Simulation summary

DFT (r2SCAN) gives the (0001) surface of Hf4TaC5 (R-3m, No. 166) (top layer half a layer of Ta, then C) an E_surf of 4.33 J m⁻².

r²SCAN+rVV10 gives the (010) surface of CHKN2 (P212121, No. 19) (top layer H, then H and CN2) an E_surf of 0.28 J m⁻².

DFT (r2SCAN) gives the (101) surface of ScAg4 (I4/m, No. 87) (top layer Ag, then Ag and Sc) an E_surf of 1.44 J m⁻².

DFT (r2SCAN) predicts that the (110) surface of BaPdAs2 (Cmcm, No. 63) (top layer Ba, then As) has an E_surf of 0.70 J m⁻².

DFT (r2SCAN) predicts that the (100) surface of HfIn (P4/mmm, No. 123) (top layer half a layer of In, then Hf) has an E_surf of 1.54 J m⁻².

r²SCAN+U gives the (110) surface of NiTa2O6 (P42/mnm, No. 136) (top layer 2 O, then O) an E_surf of 1.18 J m⁻².

DFT (r2SCAN) gives the (010) surface of Rb3AsO4 (Pnma, No. 62) (top layer Rb, then O) an E_surf of 0.37 J m⁻².

DFT (r2SCAN) predicts that the (010) surface of CoAsS (Pmn21, No. 31) (top layer S, then Co) has an E_surf of 1.89 J m⁻².